{"compound": "Lu6CN2", "space_group": "C2/m", "method": "HISS", "density of states N(E) averaged over approximately EF ± 0.2 eV [states/eV per atom]": 0.417}
{"compound": "Cs2NbBr2I4", "space_group": "I4/mmm", "method": "rSCAN", "density of states N(E) averaged over approximately EF ± 0.2 eV [states/eV per atom]": 1.099}
{"compound": "Cu4Al", "space_group": "R-3m", "system": "+3.6% [0001]/[11-20] shear strain", "method": "DFT-PBEsol", "density of states N(E) averaged over approximately EF ± 0.2 eV [states/eV per atom]": 0.324, "strain-induced change in total energy [meV/atom]": 2.563, "shear stress τ [GPa]": 1.886}
{"compound": "Ti2TaSn", "space_group": "P42/mmc", "system": "+2% (001) biaxial strain", "method": "r2SCAN+SOC", "density of states N(E) averaged over approximately EF ± 0.2 eV [states/eV per atom]": 1.547, "strain-induced change in total energy [meV/atom]": 12.05, "mean in-plane stress (negative in compression) [GPa]": 5.003}